layered perovskite calcium pyroniobate (P2₁, monoclinic) by r2SCAN meta-GGA -> bulk modulus 124 GPa
As4 Mo1 Ta4 (I4/m, tetragonal) by r2SCAN meta-GGA -> bulk modulus 139 GPa
Mn2Ni3Pd3 (Pmmm) by r2SCAN meta-GGA -> bulk modulus 171 GPa
Ag1 Au3 Sc2 (P4mm, tetragonal) by r2SCAN meta-GGA -> bulk modulus 122 GPa
Ca3 Pd2 Pt7 (R3̄m, rhombohedral) by r2SCAN meta-GGA -> bulk modulus 156 GPa
Ca2 Ga1 N1 (Cmcm, orthorhombic) by r2SCAN meta-GGA -> bulk modulus 51 GPa
Al9 K1 O14 (P2₁/c, monoclinic) by r2SCAN meta-GGA -> bulk modulus 165 GPa
strontium metaphosphate (SrP₂O₆) (P2₁/c, monoclinic) by r2SCAN meta-GGA -> bulk modulus 49 GPa
In1 Ti1 (P4/mmm, tetragonal) by r2SCAN meta-GGA -> bulk modulus 94 GPa
C4 Ca3 Co1 (C2/m, monoclinic) by r2SCAN meta-GGA -> bulk modulus 75 GPa
Au1 Sb1 Yb1 (P6₃mc, hexagonal) by r2SCAN meta-GGA -> bulk modulus 68 GPa
Cr1 O6 Sc1 Sr3 (R3̄c, rhombohedral) by r2SCAN+U -> bulk modulus 122 GPa
Pd1 Y5 Zn4 (P4/mmm, tetragonal) by r2SCAN meta-GGA -> bulk modulus 70 GPa
Au1 Cu1 Se4 (P2₁/m, monoclinic) by r2SCAN meta-GGA -> bulk modulus 39 GPa
ScMnFe (Imma) by r2SCAN meta-GGA -> bulk modulus 75 GPa
Al3 Co1 La3 Si2 (P6̄2m, hexagonal) by r2SCAN meta-GGA -> bulk modulus 75 GPa
F1 Mo1 Te3 Ti1 (P3m1, trigonal) by r2SCAN+rVV10 -> bulk modulus 42 GPa
Al2 Zn1 (P3̄m1, trigonal) by r2SCAN meta-GGA -> bulk modulus 91 GPa
In3 Te2 (R3̄m, rhombohedral) by r2SCAN+rVV10 -> bulk modulus 37 GPa
SrAu4Al4 (I4/m) by r2SCAN meta-GGA -> bulk modulus 92 GPa
CuBe2GaS4 (I-42m) by r2SCAN meta-GGA -> bulk modulus 92 GPa
VMn3Co4 (I4/mmm) by r2SCAN meta-GGA -> bulk modulus 178 GPa
Cr1 Ga1 Mo2 (Ama2, orthorhombic) by r2SCAN meta-GGA -> bulk modulus 189 GPa
In1 La2 Mg2 (C2/m, monoclinic) by r2SCAN meta-GGA -> bulk modulus 36 GPa
Ag3SnSe4 (I-42m) by r2SCAN+rVV10 -> bulk modulus 55 GPa
Fe1 Hf4 Ni1 P2 (Pm, monoclinic) by r2SCAN meta-GGA -> bulk modulus 165 GPa
K2ZnGe2O6 (C2221) by r2SCAN meta-GGA -> bulk modulus 49 GPa
ScCoSi3 (Cmmm) by r2SCAN meta-GGA -> bulk modulus 139 GPa
Al2 Cu5 Mg1 (P4/mmm, tetragonal) by r2SCAN meta-GGA -> bulk modulus 123 GPa
Al3 Cl1 Ge3 Na4 O12 (P4̄3n, cubic) by r2SCAN meta-GGA -> bulk modulus 56 GPa
La2 O5 Sn1 (Pbam, orthorhombic) by r2SCAN meta-GGA -> bulk modulus 160 GPa
B2 Cr2 Sc1 (I4/mmm, tetragonal) by r2SCAN meta-GGA -> bulk modulus 225 GPa